First-principles data

When regular Si–O bond, near-interface, SiO2 on Si0.75Ge0.25(001), strained to Si (0.8 Å into the amorphous SiO2 from interface 1, total charge 0, reaction: Si-O + H2O → Si-OH + H-O) is calculated with RPBE + transition-state theory with a kT/h prefactor (remark: one path at one site in one model; the bonds that change differ from those named; not checked against measurements), the decadic logarithm of the forward rate constant in 1/s, corrected for zero-point energy, at 125 °C is -10.9, the decadic logarithm of the forward rate constant in 1/s, corrected for zero-point energy, at 400 °C is -1.0, the log10 kr (s⁻¹, ZPE-corrected, T = 125 °C) is 7.9 and the log10 kr (s⁻¹, ZPE-corrected, T = 400 °C) is 10.2. We ran HSE06 + transition-state theory with a kT/h prefactor on a dangling bond on an O bonded to a single Si, near the interface of SiO2 on Si(110) (5.7 Å into the amorphous SiO2 from interface 1, total charge 0, reaction: O-H + H′2 → O-H′ + HH′) (remark: one path at one site in one model; this method missed its lab check) and found that its decadic logarithm of the forward rate constant in 1/s, corrected for zero-point energy, at 125 °C is -21.9, its decadic logarithm of the forward rate constant in 1/s, corrected for zero-point energy, at 400 °C is -7.5, its log10 kr (s⁻¹, ZPE-corrected, T = 125 °C) is -22.0 and its log10 kr (s⁻¹, ZPE-corrected, T = 400 °C) is -7.5.